Calculated properties

Compound & Symmetry & Case & Functional & Remark & Isotropic ²⁷Al hyperfine coupling a [MHz] & Axial ²⁷Al hyperfine coupling b (A∥ = a + 2b) [MHz] \\
\hline
aluminum nitride & - & vacancy-Sc pair ($\mathrm{V_{Al}}$–$\mathrm{Sc_{Al}}$), charge -2, spin 1/2, about C1 symmetry, nucleus: Al with 4 N at 1.86 to 1.89 Å, 1.89 Å from the atom with the most spin & PBEsol on HSE06 geometries & the isotropic part lacks core polarization & -18.6 & 1.00 \\
α-Al2O3 & R-3c & Hf on Al's site next to Zr on Al's site, charge +1, spin 1/2, about C3 symmetry, nucleus: Al with 6 O at 1.81 to 2.01 Å, 3.65 Å from the atom with the most spin, mean of 3 alike & DD-PBE0 on HSE06 geometries & the isotropic part lacks core polarization & 2.84 & 0.38 \\